Computed values

crystal, symmetry, method, result
La2Pd2Al, "Immm, no. 71", r2SCAN, elastic stiffness constant C44 18.6 GPa; elastic stiffness constant C55 25.1 GPa; elastic stiffness constant C66 28.3 GPa
Y3Os, "Pnma, no. 62", r2SCAN, bare intraband plasma frequency ħω_p 1.99 eV; position of the lowest plasmon resonance 12.72 eV; solar-weighted absorptance of an optically thick sample 45 %; luminous transmittance of a 10 nm thick film 23 %; width of the hyperbolic frequency range 0.00 eV; interband ε_2 averaged over 800–2500 nm 35
Ir2Ga5, C2/c, r2SCAN, Fermi-level DOS including spin-orbit effects 0.16 per eV per atom
shandite-type Co3Sn2S2, -, r2SCAN, resistivity–mean free path product along the worst axis 67.9 ×10⁻¹⁶ Ω m²; degree of spin polarization of the current 100 %
CsMg3ZnAs3, "Pmm2, no. 25", r²SCAN+rVV10, "electron effective mass for density of states calculations 0.36 mₑ; effective density of states for electrons at T = 300 K 5.5e+18 cm⁻³; gap to the next-higher conduction band 0.09 eV; hole eff. mass 1.4 mₑ; m*_DOS,h 2.9 mₑ; 300 K effective density of valence-band states N_V 1.3e+20 cm⁻³"
TiTaS3, "P2_1/m, no. 11", r2SCAN, magnitude of the Ta quadrupole coupling constant 852 MHz; highest Ta NQR frequency 165 MHz
CePa8, "I4/mmm, no. 139", r2SCAN, mean atoms-in-molecules (AIM) basin volume for Ce 21.6 Å³; mean atoms-in-molecules (AIM) basin volume for Pa 25.7 Å³
Ti3PtN, R-3c, r2SCAN, average volume per atom 13.6 Å3/atom